Formula, Space group, Theory, B_0 [GPa], expt.
Li₄Ba₃SrP₄, "C2/m, no. 12", DFT (PBEsol), 44, -
Ga7P2AsSb4, R3m, DFT (PBEsol), 60, -
GaAl₃P₃N, "Amm2, no. 38", GFN1-xTB (tight binding), 72, -
Zr2AlB6, R-3m, r2SCAN meta-GGA, 225, -
TiN (titanium nitride), -, DFT (PBEsol), 302, bulk modulus = 318 GPa (rock-salt)
Ru₂IrAg, "Pmmm, no. 47", MACE-MPA-0 (machine-learned potential), 203, -
Sc₄RuIr₃, "Im3̄m, no. 229", PET-OMAD-S (machine-learned potential), 160, -
CrMo₂Rh₆Pt₃, "C2/m, no. 12", DFT (PBEsol), 286, -
PdNi₂Ga, "P4/mmm, no. 123", PET-OMat-S (machine-learned potential), 169, -
K2ThSnSe2S2, P2/m, PET-MAD-S 1.6+D3(BJ) (machine-learned potential), 35, -
Pb2SiGe2C, P3m1, HSE03, 61, -
GaAlSb₂, "I4̄2d, no. 122", r2SCAN meta-GGA, 55, -